Formula  System  Theory  Remark  Result
step 1,3-cyclohexadiene* → cyclo[CH2CHCHCHCHCH]* + H* on Rh(111) bearing a precoverage of 9.9 F atoms per nm²  1.01 nm² cell, chd: 1,3-cyclohexadiene  harmonic transition-state theory on RPBE//rev-vdW-DF2  may be too fast, as any rise to the separated fragments isn't counted  decadic logarithm of the forward rate coefficient in s⁻¹ at 200 °C 12.3; decadic logarithm of the forward rate coefficient in s⁻¹ at 300 °C 12.5; decadic logarithm of the forward rate coefficient in s⁻¹ at 400 °C 12.6
reaction vtms* → Si(CH3)2(CHCH2)* + CH3* on Al/Cu-terminated η2-CuAl(001) (axes b < c < a)  vtms: vinyltrimethylsilane, SiC5H12  harmonic transition-state theory on r2SCAN+rVV10//rev-vdW-DF2  the same calculation in rev-vdW-DF2 missed its lab check on barriers  decadic logarithm of the forward rate coefficient in s⁻¹ at 200 °C -4.5; decadic logarithm of the forward rate coefficient in s⁻¹ at 300 °C -1.5; decadic logarithm of the forward rate coefficient in s⁻¹ at 400 °C 0.6; log10 kb (s⁻¹ per site, unit coverages) at 300 °C -2.4; log10 of the reactive sticking probability at 300 °C -5.2
loss of one N atom from adsorbed N2O to the Ru(0001) surface, leaving NO* and N*, at a C2H5 precoverage of 4.9 per nm²  1.02 nm² surface supercell  harmonic transition-state theory on optB88-vdW//rev-vdW-DF2  the same calculation in rev-vdW-DF2 missed its lab check on clean surfaces' barriers; the layer has a lower arrangement that the search missed; the layer rearranges into a higher form than its reference, and a lower one may exist; the search may have missed a lower arrangement of the layer  decadic logarithm of the forward rate coefficient in s⁻¹ at 200 °C 12.3; decadic logarithm of the forward rate coefficient in s⁻¹ at 300 °C 12.4; decadic logarithm of the forward rate coefficient in s⁻¹ at 400 °C 12.5; log10 kb (s⁻¹ per site, unit coverages) at 300 °C -7.0
reaction SiH2Cl2* → SiHCl2* + H* on Si-terminated IrSi(011) (axes b < a < c) precovered with 19.1 Ir per nm²  1.57 nm² surface supercell  harmonic transition-state theory on optB88-vdW//rev-vdW-DF2  the same calculation in rev-vdW-DF2 missed its lab check on clean surfaces' barriers; the surface itself rearranges; it may split as it lands; the saddle is mainly another motion than the bond's breaking  decadic logarithm of the forward rate coefficient in s⁻¹ at 200 °C 11.4; decadic logarithm of the forward rate coefficient in s⁻¹ at 300 °C 11.5; decadic logarithm of the forward rate coefficient in s⁻¹ at 400 °C 11.6
the reaction Ti(CH3)2Cp2* → Ti(CH3)2(Cp)* + (Cp)* on Si/Ti-terminated Ti5Si3(0001)  -  harmonic transition-state theory on r2SCAN+rVV10//rev-vdW-DF2  the same calculation in rev-vdW-DF2 missed its lab check on barriers; run without spin, with rev-vdW-DF2's change with spin added; the program warned about an electronic state; the path may rise further; only an estimate, as no saddle converged  decadic logarithm of the forward rate coefficient in s⁻¹ at 200 °C 8.6; decadic logarithm of the forward rate coefficient in s⁻¹ at 300 °C 9.3; decadic logarithm of the forward rate coefficient in s⁻¹ at 400 °C 9.8; log10 kb (s⁻¹ per site, unit coverages) at 300 °C -12.9; log10 of the reactive sticking probability at 300 °C 0.0
the reaction Al(CH3CH(CH2)CH3)F2* → Al(CH3CH(CH2)CH3)F* + F* on Al-terminated D023-ZrAl3(110)  -  harmonic transition-state theory on r2SCAN+rVV10//rev-vdW-DF2  the same calculation in rev-vdW-DF2 missed its lab check on barriers  decadic logarithm of the forward rate coefficient in s⁻¹ at 200 °C 7.1; decadic logarithm of the forward rate coefficient in s⁻¹ at 300 °C 8.1; decadic logarithm of the forward rate coefficient in s⁻¹ at 400 °C 8.9; log10 kb (s⁻¹ per site, unit coverages) at 300 °C 10.5; log10 of the reactive sticking probability at 300 °C 0.0
reaction Zr(CH3O)(MeCp)2(CH3)* → Zr(CH3O)(MeCp)2(CH2)* + H* on Si-terminated ZrSi2(021) (axes c < a < b)  -  harmonic transition-state theory on RPBE//rev-vdW-DF2  -  decadic logarithm of the forward rate coefficient in s⁻¹ at 200 °C 3.7; decadic logarithm of the forward rate coefficient in s⁻¹ at 300 °C 5.3; decadic logarithm of the forward rate coefficient in s⁻¹ at 400 °C 6.5; log10 kb (s⁻¹ per site, unit coverages) at 300 °C 0.1; log10 of the reactive sticking probability at 300 °C -15.3
the reaction RuH2(PF3)3* → RuH(PF3)3* + H* on Al/Ru-terminated RuAl(110)  -  harmonic transition-state theory on RPBE//rev-vdW-DF2  -  decadic logarithm of the forward rate coefficient in s⁻¹ at 200 °C 13.0; decadic logarithm of the forward rate coefficient in s⁻¹ at 300 °C 13.0; decadic logarithm of the forward rate coefficient in s⁻¹ at 400 °C 13.0; log10 kb (s⁻¹ per site, unit coverages) at 300 °C 10.7
the reaction Ni(CH2CHCH2)2* → Ni(CH2CHCH2)* + CH2CHCH2* on Ni-terminated δ-Ni2Si(100) (axes b < a < c) precovered with 13.4 Si per nm²  1.05 nm² cell  harmonic transition-state theory on r2SCAN+rVV10//rev-vdW-DF2  the same calculation in rev-vdW-DF2 missed its lab check on clean surfaces' barriers; the surface itself rearranges; may be too fast, as any rise to the separated fragments isn't counted  decadic logarithm of the forward rate coefficient in s⁻¹ at 200 °C 7.6; decadic logarithm of the forward rate coefficient in s⁻¹ at 300 °C 8.5; decadic logarithm of the forward rate coefficient in s⁻¹ at 400 °C 9.2; log10 of the reactive sticking probability at 300 °C 0.0
CH3NCH2* → CH3NCH* + H* on Al/Cu-terminated θ-CuAl2(101)  -  harmonic transition-state theory on rev-vdW-DF2  this method missed its lab check on barriers  decadic logarithm of the forward rate coefficient in s⁻¹ at 200 °C 4.1; decadic logarithm of the forward rate coefficient in s⁻¹ at 300 °C 5.9; decadic logarithm of the forward rate coefficient in s⁻¹ at 400 °C 7.1; log10 kb (s⁻¹ per site, unit coverages) at 300 °C 6.8; log10 of the reactive sticking probability at 300 °C 0.0
Ir(CH2CHCHCH2)* → Ir* + CH2CHCHCH2* on the Ir(100) surface  -  harmonic transition-state theory on RPBE//rev-vdW-DF2  -  decadic logarithm of the forward rate coefficient in s⁻¹ at 200 °C 0.7; decadic logarithm of the forward rate coefficient in s⁻¹ at 300 °C 2.8; decadic logarithm of the forward rate coefficient in s⁻¹ at 400 °C 4.3; log10 kb (s⁻¹ per site, unit coverages) at 300 °C 3.5
reaction SiHC(CH3)(NCH3)2* → Me-amd* + SiH* on Co(0001)  Me-amd: N,N'-dimethylacetamidinate  harmonic transition-state theory on RPBE//rev-vdW-DF2  the saddle has no imaginary mode on a rigid slab  decadic logarithm of the forward rate coefficient in s⁻¹ at 200 °C 11.4; decadic logarithm of the forward rate coefficient in s⁻¹ at 300 °C 11.6; decadic logarithm of the forward rate coefficient in s⁻¹ at 400 °C 11.8; log10 kb (s⁻¹ per site, unit coverages) at 300 °C -6.2
Mo((CH3)3CN)2(N(CH3)2)2* dissociating to Mo(CH3C(CH2)(CH3)N)((CH3)3CN)(N(CH3)2)2* + H* on Mo(110) with θ(B) = 24.0 nm⁻²  1.75 nm² surface supercell  harmonic transition-state theory on r2SCAN+rVV10//rev-vdW-DF2  the same calculation in rev-vdW-DF2 missed its lab check on clean surfaces' barriers; the barrier may be far too high, as the path may not begin at the reactant's lowest pose; the search may have missed a lower arrangement of the layer; may be too fast, as any rise to the separated fragments isn't counted  decadic logarithm of the forward rate coefficient in s⁻¹ at 200 °C -7.8; decadic logarithm of the forward rate coefficient in s⁻¹ at 300 °C -4.5; decadic logarithm of the forward rate coefficient in s⁻¹ at 400 °C -2.2
reaction Hf(CH3O)(MeCp)* → Hf(CH3O)* + (MeCp)* on Hf/N-terminated HfN(100)  -  harmonic transition-state theory on rev-vdW-DF2  this method missed its lab check on barriers  decadic logarithm of the forward rate coefficient in s⁻¹ at 200 °C -8.6; decadic logarithm of the forward rate coefficient in s⁻¹ at 300 °C -4.9; decadic logarithm of the forward rate coefficient in s⁻¹ at 400 °C -2.3; log10 kb (s⁻¹ per site, unit coverages) at 300 °C 6.8
reaction cyclo[C(CH3)(NCH3)N(CH3)SiH]* → SiHN(C(CH3)(NCH3))(CH3)* on Ni/Si-terminated NiSi(010) (axes b < a < c)  -  harmonic transition-state theory on optB88-vdW//rev-vdW-DF2  the same calculation in rev-vdW-DF2 missed its lab check on barriers  decadic logarithm of the forward rate coefficient in s⁻¹ at 200 °C 11.3; decadic logarithm of the forward rate coefficient in s⁻¹ at 300 °C 11.6; decadic logarithm of the forward rate coefficient in s⁻¹ at 400 °C 11.8; log10 kr (s⁻¹) for the reverse reaction at 300 °C 6.6
SiHCl3(ads) → SiCl3(ads) + H(ads) on Si-terminated CoSi2(111), iPr-dad-precovered at 0.7 nm⁻²  1.49 nm² cell, iPr-dad: 1,4-diisopropyl-1,4-diazabutadiene  harmonic transition-state theory on RPBE//rev-vdW-DF2  DFT didn't follow the whole path; may be too fast, as any rise to the separated fragments isn't counted; the reactant is unbound in this method, so this means little  decadic logarithm of the forward rate coefficient in s⁻¹ at 200 °C 4.4; decadic logarithm of the forward rate coefficient in s⁻¹ at 300 °C 5.7; decadic logarithm of the forward rate coefficient in s⁻¹ at 400 °C 6.7